First-principles data

At the RPBE on rescaled rev-vdW-DF2 geometries level, substitutional As at the Ti site 0.6 Å below the Si/Ti-terminated C54-TiSi$_2$(131) surface (shortest axis a, longest axis c, arsenic relaxes out of the lattice site) (remark: the same calculation in rev-vdW-DF2 missed its lab check on pure metals; metastable, as the impurity lies lower away from the site) shows a formation energy of substitutional As at the Ti site relative to AsH$_3$(g) − 3/2 H$_2$(g) and Ti(s) of 1.69 eV and an energy of segregation from the corresponding site 4.6 Å deep to this site (negative if favorable) of -1.83 eV. At the r²SCAN+rVV10//rev-vdW-DF2 level, Ru(EtCp)(dmpd) adsorbed on Ru(0001) precovered with 0.6 dmpd per nm² (1.59 nm² cell, dmpd: 2,4-dimethylpentadienyl) (remark: the same calculation in rev-vdW-DF2 missed its lab check on clean surfaces) shows an E$_{ads}$ (negative if bound) of -1.62 eV. According to r²SCAN+rVV10, polar orthorhombic (Pca21) HfO2 ((111) film at 0% biaxial strain, uniform polarization reversal with oxygen crossing the cation planes, through Pbcm) (remark: not checked against measurements) has an energy barrier for polarization reversal of 171.1 meV per formula unit, a ½ΔP on switching, c-axis component of 68.1 μC/cm2 and a spontaneous polarisation normal to the film surface, P$_s$,⊥ of 39.7 μC/cm2. According to DD-PBE0 on HSE06 geometries, an O self-interstitial in monoclinic zirconia (charge -1, spin 1/2, about C1 symmetry, nucleus: Zr with 7 O at 2.06 to 2.29 Å, 3.19 Å from the atom with the most spin) (remark: this charge is never the stable one) has a Voronoi atomic spin population ρ of -0.006 electrons.